Computed values

Mo [Im-3m], random substitution of molybdenum by chlorine, 3.0 defects per 100 lattice sites, static lattice, directionally averaged | LDA + Kubo-Greenwood on PBEsol geometries | residual electrical resistivity 27.3 uOhm cm | ρ$_{res}$/c (c = defect concentration) 9.1 μΩ cm per % of sites
H$_3$PO$_4$-assisted hydrolysis of the Si–O bond in the SiO$_2$ cluster model Si(OSiH$_3$)$_2$(OH)-OH in aqueous solution, associative attack at 1 molar etchant, with 3 more water molecules included explicitly | ωB97M-V/SMD//B3LYP-D4 (remark: this method missed its lab check) | free energy of the pre-reaction complex with respect to the isolated reactants at 25 °C 11.1 kJ mol⁻¹ | Gibbs energy of activation Δ‡G for TS1 measured from the isolated reactants (formation of the Si-O bond, 25 °C) 68.6 kJ mol⁻¹ | ΔG(separated reactants → intermediate adduct) at 25 °C 67.2 kJ mol⁻¹ | ΔG(TS2, Si–O cleavage + 2 H transfers) vs. separated reactants at 25 °C 80.6 kJ mol⁻¹ | relative Gibbs energy of the post-reaction complex (25 °C, separated reactants as zero) 26.9 kJ mol⁻¹
amorphous Ga-Zn oxide (Ga:Zn = 1:1), Zn atom (bonded to 4 O; 3.81 Å from the defect) at an O vacancy (charge +2; the missing O was bonded to 2 Ga and 1 Zn; nearest metals Zn at 2.0 Å, Ga at 2.2 Å, Ga at 2.9 Å, Zn at 3.3 Å and Ga at 3.5 Å) | r2SCAN (remark: such values missed their lab check; a learned potential made the glass; the sign means little, as η is near 1) | ⁶⁷Zn quadrupolar coupling constant C_Q 21.9 MHz | asymmetry parameter η of the electric field gradient tensor 0.92
CH$_3$OH* → CH$_2$OH* + H* step on an Ir(111) slab with 2.5 Me-amd per nm² already adsorbed, 1.61 nm² cell, Me-amd: N,N'-dimethylacetamidinate | rev-vdW-DF2 | C-H bond length in the transition state (breaking bond) 1.49 angstrom | absolute value of the transition-state imaginary frequency, frozen slab 787 cm⁻¹ | q$_{ads}$(TS), net Bader charge -0.02 e | ΔZPE‡ (forward) -0.14 eV
reaction Ni(Me-amd)2* → Ni(CH3NC(CH3)NCH2)(Me-amd)* + H* on Ni/Si-terminated NiSi(111) precovered with 2.6 Si per nm², 1.54 nm² cell, Me-amd: N,N'-dimethylacetamidinate | optB88-vdW//rev-vdW-DF2 (remark: the same calculation in rev-vdW-DF2 missed its lab check on clean surfaces' barriers; the saddle has no imaginary mode on a rigid slab; DFT didn't follow the whole path) | transition-state level on the energy profile, with the gas-phase reactant as zero -1.45 eV
rhombohedral BaTiO$_3$ [R3m], Ag dopant on a Ba site | r2SCAN | Q$_{Bader}$(Ag), q = +1 1.14 e | Q$_{Bader}$(Ag), q = -1 0.70 e
gaseous MoSCl2, name: dichlorosulfidomolybdenum | G0W0@ωB97X-D3(BJ)//ωB97X-D3(BJ) (remark: not checked against measurements) | binding energy of occupied level 13 counted down from the HOMO, degenerate levels counted once 21.4 eV | binding energy of occupied level 14 counted down from the HOMO, degenerate levels counted once 24.9 eV
NiAl [Pm-3m], K solute, chemical potentials bounded by the elemental phases or spontaneous vacancy formation, competing compounds not considered | PBEsol on r2SCAN geometries (remark: the same calculation in r2SCAN missed its lab check; may not be converged with the cell's size; this route is in doubt) | activation energy for Ni-vacancy-mediated diffusion at equilibrium under Ni-rich conditions, referenced to the most stable site 5.53 eV | Q (V_Ni mechanism, equilibrium, Al-rich, from the most stable site) 2.49 eV
otherwise uncovered germanium (001) surface with 2×1 periodicity, reaction SiCl3* → SiCl2* + Cl* (decomposition of an adsorbed fragment; the group's Cl moves to a surface Ge atom that is bonded to its site, and its Si atom bonds to a surface Ge atom that is bonded to its site) at neighbouring atoms of two dimers in one row (Ge-SiCl3 and Ge-Cl), periodic surface cell, 2.56 nm² | rev-vdW-DF2//r2SCAN+rVV10 (remark: r2SCAN+rVV10 missed its lab check on barriers; a state with two lone dangling bonds may have a lower, spin-polarized form) | energy barrier 0.89 eV | reverse reaction barrier 0.34 eV
gas-phase oxidative addition IrCp + H2O → IrHCp(OH) | ωB97M-V//ωB97X-D3(BJ) (remark: this method missed its lab check on activation energies; strong spin-orbit coupling is left out) | ΔH‡ (298 K, singlet path, vs. separated reactants) -51.1 kJ mol⁻¹
the reaction Al(Me-amd)(C2H5)* → Al(Me-amd)* + C2H5* on Al/Ru-terminated RuAl(110), Me-amd: N,N'-dimethylacetamidinate | rev-vdW-DF2 (remark: this method puts whole depositions too far uphill) | ΔE$_r$ (each adsorbed species calculated separately) -0.12 eV
substitutional Cl on the O site in amorphous In-Ga-O (In:Ga = 2:1) | DD-PBE0 (remark: a learned potential made the glass; not checked against measurements; only 4 of 8 sites gave a value; the sites that gave a value needn't be typical; some of the neutral vacancies are shallow in r2SCAN, and may ionise in a larger cell) | standard deviation over sites of the Fermi level, counted upwards from the conduction band minimum, at which the ion takes two electrons and parts into a neutral O vacancy and a distant ion (charge +1) 0.34 eV
cyclo[CH(SiH$_2$)CHCHCHCH]_ads → cyclo[CH(SiH)CHCHCHCH]_ads + H_ads at the Si/Ti-terminated Ti$_5$Si$_3$(0001) surface | rev-vdW-DF2 (remark: this method missed its lab check; the program warned about an electronic state; the barrier may be too low, as DFT didn't follow the whole path) | activation energy (E$_a$) relative to the adsorbed reactant state 0.68 eV
a regular Si-O bond near the interface of amorphous HfO2 on amorphous SiO2, 1.3 Å into the amorphous SiO2 from interface 1, total charge 0, reaction: among the atoms of Si-O + HCl, a step that breaks Cl-H and forms O-H and Si-Cl | r2SCAN + transition-state theory with a kT/h prefactor (remark: one path at one site in one model; a more direct path may be much lower; more than one step, with one saddle converged; not checked against measurements) | log10 of the zero-point-energy-corrected forward reaction frequency in Hz (s⁻¹) at 125 °C -21.4 | log10 of the zero-point-energy-corrected forward reaction frequency in Hz (s⁻¹) at 400 °C -7.1
reaction Ru(cyclo[CCHCHCHCH])* → Ru* + cyclo[CCHCHCHCH]* on Ru/Si-terminated CsCl-type RuSi(110) precovered with 14.4 Si per nm², cell cross-section 0.97 nm^2 | harmonic transition-state theory on rev-vdW-DF2 (remark: this method missed its lab check on clean surfaces' barriers; the surface itself rearranges; the layer rearranges into a higher form than its reference, and a lower one may exist; an adsorbed state may be short-lived; only an estimate, as no saddle converged) | log10(k$_f$/s⁻¹) at 200 °C -8.5 | log10(k$_f$/s⁻¹) at 300 °C -4.6 | log10(k$_f$/s⁻¹) at 400 °C -1.8
TaSi$_2$ [P6$_2$22], C40, [-12-10](0001) shear, all other σ$_{ij}$ = 0 | PBEsol | true shear stress τ at γ = 1.4% 1.97 GPa | true shear stress τ at γ = 3.5% 4.89 GPa | true shear stress τ at γ = 7% 9.62 GPa | true shear stress τ at γ = 10.5% 14.0 GPa | true shear stress τ at γ = 14% 17.6 GPa | true shear stress τ at γ = 17.5% 20.1 GPa
ZnTe:Li (F-43m, [Li] = 1.1×10²¹ cm⁻³, 6.25% of the Zn sublattice), periodic impurity array (q = 0), undoped r2SCAN+rVV10 latt. params., w/o SOC | TASK on r2SCAN geometries (remark: the same calculation in HSE06 missed its lab check) | calculated doping-induced band gap change between the host-like band edges 0.099 eV
gaseous Cr(CO)4(CNMe), name: tetracarbonyl(methyl isocyanide)chromium | binary-encounter-Bethe (BEB) theory on G0W0 levels//ωB97X-D3(BJ) (remark: not checked against measurements) | total electron-impact ionization cross section at 8 eV 0.294 Å² | total electron-impact ionization cross section at 10 eV 1.06 Å² | total electron-impact ionization cross section at 12 eV 1.76 Å² | total electron-impact ionization cross section at 15 eV 3.16 Å² | total electron-impact ionization cross section at 20 eV 7.61 Å² | total electron-impact ionization cross section at 30 eV 14.8 Å²
amorphous GaZnO_x (Ga/Zn = 2/1), O atom (bonded to 2 Ga and 1 Zn; 3.03 Å from the defect) at interstitial H (charge -1; as H on metal; nearest metals Ga at 1.5 Å, Zn at 2.2 Å, Ga at 2.7 Å, Ga at 3.2 Å and Zn at 3.7 Å) | HSE06 on r2SCAN geometries (remark: such values missed their lab check; a learned potential made the glass; usually not the lowest form at this charge) | C_Q (e²qQ/h) of ¹⁷O 4.14 MHz
single Al adatom at a close-packed step of fcc Co(100) | RPBE | ΔE(terrace → step foot) -0.491 eV
an O vacancy holding one H in amorphous Ga-Zn oxide (Ga:Zn = 1:5) | r2SCAN (remark: a learned potential made the glass; not checked against measurements) | site-to-site standard deviation of the lowest H hopping barrier, metal-to-metal hops, q = +1 0.53 eV
extra Ga atom in low-density amorphous SiO$_2$, average of the lowest-energy sites of the cells | DD-PBE0 on r2SCAN geometries (remark: not checked against measurements; the glass is a bond-switching model) | transition level ε(+2/+1) measured from the VBM 2.51 eV | transition level ε(+1/0) measured from the VBM 7.75 eV
SiCl$_4$* dissociation to SiCl$_3$* + Cl* on the (110) face of Si-terminated Mo$_3$Si carrying 3.0 CO per nm², cell cross-section 1.35 nm^2 | harmonic transition-state theory on optB88-vdW//rev-vdW-DF2 (remark: the same calculation in rev-vdW-DF2 missed its lab check on clean surfaces' barriers; any barrier to entering the layer is left out; DFT didn't follow the whole path; may be too fast, as any rise to the separated fragments isn't counted) | base-10 logarithm of the reaction probability per incident gas molecule at 300 °C, if not blocked by the layer -2.3
cubic ZnS (F-43m) with Ga on 6.25% of the Zn sites (1.6×10²¹ cm⁻³), periodic array of neutral dopants, at the undoped r2SCAN lattice, no spin-orbit coupling | HSE06 on r2SCAN geometries (remark: not checked against measurements) | mean energy of the minority-spin Ga s level in the conduction band (above the valence band edge) 3.87 eV | bottom of the minority-spin Ga s level in the conduction band (above the valence band edge) 3.76 eV | top of the minority-spin Ga s level in the conduction band (above the valence band edge) 3.90 eV | filling of the minority-spin Ga s level in the conduction band 0.0 % | share on Ga of the minority-spin Ga s level in the conduction band 38 %
wurtzite AlN alloyed with B and Gd at 4.17% and 4.17% of the cation sites, respectively, cell relaxed to zero stress, single Al$_{44}$B$_2$Gd$_2$N$_{48}$ SQS, all units switched together via the layered hexagonal phase | r2SCAN (remark: not checked against measurements) | ferroelectric switching barrier 281.9 meV per formula unit | energy difference between the reversed and initial states at fixed dopant positions -7.9 meV per formula unit
Ag-decorated (11-22)[1-100] symmetric tilt grain boundary in hcp Ru, occupying Ru lattice sites, 1.06 solutes per nm² | PBEsol + Landauer transport (remark: the same calculation in r2SCAN missed its lab check on pure metals' clean boundaries; may not be converged) | solute-induced increase in specific grain boundary resistance 0.061 fΩ m² | RA 0.455 fΩ m² | ⟨R⟩, average electron reflection probability 43.2 % | G/A (Landauer) 0.9499 ×10¹⁵ S/m²
SiH$_3$I* → SiH$_2$I* + H* on the Sc/Si-terminated ScSi(010) surface (lattice constants c < a < b) | harmonic transition-state theory on RPBE//rev-vdW-DF2 (remark: the path may rise further; the barrier may be far too high, as the path may not begin at the reactant's lowest pose; it probably has a faster way to split; only an estimate, as no saddle converged) | log10 γ at 300 °C, γ = reaction probability per gas-surface collision -2.7
gaseous GaC7H10N in the saturated vapor over solid Ga2(C5H4N)2(Me)4 (C5H4N has SMILES [c-]1ccccn1), molecular crystal, space group C2/c, 4 formula units per primitive cell, an ordered model of a disordered crystal | r2SCAN-D4//rev-vdW-DF2 (remark: the same calculation in rev-vdW-DF2 missed its lab check on differences between like compounds; melting and decomposition are ignored; this method overstates metal-organics' vapor pressures, on average over tenfold) | mole fraction in the saturated vapor at a total pressure of 1 Torr 6.5e-07
reaction Pt(MeCp)(CH3)3* + O* → Pt(cyclo[C(CH2)CHCHCHCH])(CH3)3* + OH* on Pt(111) | RPBE//rev-vdW-DF2 (remark: this method puts whole depositions too far uphill; an adsorbate's ring lies on the surface, and has nearly left its metal) | ΔE$_r$ (each adsorbed species calculated separately) -0.34 eV
sinoite (Si$_2$N$_2$O), N antisite on the O site adjacent to an O antisite on the N site, charge -1, spin 1/2, about C1 symmetry, nucleus: O with 2 Si at 1.61 to 1.63 Å, 1.61 Å from the atom with the most spin | HSE06 (remark: this charge is never the stable one) | PAW-sphere p spin population of the atom 0.064 electrons
hydroxylated (0001) surface of α-Al$_2$O$_3$ with a bridging OH coverage of 15.3 per nm², ordered monolayer of the aminosilane C10H12F5NSi (O-H* + R-SiMe2(NMe2) → O-SiMe2R* + HNMe2, R = pentafluorophenyl), areal density 2.56 nm⁻², 2-molecule supercell | BEEF-vdW on rev-vdW-DF2 geometries (remark: this kind of calculation missed its lab check; such changes were mostly too negative) | coating-induced work function change Δφ from the vacuum level shift under flat-band conditions 1.55 eV
amorphous oxide with a metal composition of In:Ga:Zn = 2:1:3, Zn atom (bonded to 5 O; to 4 O without the defect; 2.61 Å from the defect) at interstitial H (charge +1; as a hydroxyl; nearest metals Ga at 2.2 Å, Zn at 2.4 Å, Zn at 2.6 Å, Ga at 2.9 Å and In at 2.9 Å) | HSE06 on r2SCAN geometries (remark: such values missed their lab check; a learned potential made the glass) | ⁶⁷Zn quadrupolar coupling constant C_Q -19.2 MHz